Simulation summary

With r²SCAN with semicore states, we obtain for an In atom (bonded to 6 O at 2.08 to 2.31 Å) in amorphous In-Zn oxide (In:Zn = 5:1) (defect-free, quenched sample 2) (remark: such values missed their lab check, which had only other elements; a learned potential made the glass) a quadrupole coupling C_Q of ¹¹⁵In of -305 MHz. Calculations on an O atom (bonded to 1 In and 2 Ga; 2.87 Å from the defect) at interstitial H (charge +1; as a hydroxyl; nearest metals In at 2.8 Å, Ga at 2.9 Å, In at 2.9 Å, In at 3.1 Å and In at 3.1 Å) in a-InGaO (In:Ga = 3:1) with r2SCAN (remark: such values missed their lab check; a learned potential made the glass; includes a lasting rearrangement of the glass) yield a quadrupole coupling C_Q of ¹⁷O of 5.64 MHz and a field-gradient asymmetry η of 0.14. Calculations on CCHCO adsorbed on CH₃C-precovered Ir(111) with 4.8 CH₃C per nm² (cell cross-section 1.03 nm^2) with rev-vdW-DF2 yield a shortest bond from adsorbate C to surface Ir of 1.98 Å, a longest C-C bond length within the adsorbate of 1.51 Å, a C-H bond length within the adsorbate of 1.10 Å and a C-O bond length within the adsorbate of 1.22 Å. With r²SCAN+rVV10 on rescaled rev-vdW-DF2 geometries, we obtain for a tetragonal MoSi₂(112) slab with one atom of its terminating Si plane replaced by Sb (remark: the same calculation in rev-vdW-DF2 missed its lab check on pure metals) a substitution energy (Sb taken from gaseous SbH3 minus 3/2 H2, Si returned to solid Si) of -2.16 eV and a segregation energy (from the like site 4.4 Å deep, negative if this site is favored) of -2.63 eV.